First-principles data

r²SCAN+rVV10 gives HfCl4 adsorbed on a full inhibitor layer of acetylacetone (enol) (bound by Hacac + NH2* → C5H7O2* + NH3; 3.4 per nm²) on a-Si<sub>3</sub>N<sub>4</sub> with 4.3 NH<sub>2</sub>/nm² and 4.3 NH/nm² (lateral cell area: 1.16 nm²) (remark: one patch of a glass that a learned potential made; the slab has a lower form) a shortest distance from the molecule's Hf to an inhibitor's O of 2.10 Å, a vertical distance of the precursor's Hf above the undisturbed layer's highest heavy atom of 1.9 Å and a total Bader charge of the adsorbed molecule of -0.10 e. r²SCAN+rVV10 predicts that trichloro(cyclopentadienyl)hafnium adsorbed on a full inhibitor layer of acetic acid (bound by AcOH + OH* → C2H3O2* + H2O; 3.4 per nm²) on amorphous SiO2 with 4.1 OH per nm² (1.45 nm² cell) (remark: one patch of a glass that a learned potential made; the slab has a lower form) has a shortest distance from the molecule's Hf to an inhibitor's O of 2.24 Å, a vertical distance of the precursor's Hf above the undisturbed layer's highest heavy atom of 0.3 Å and a total Bader charge of the adsorbed molecule of -0.03 e.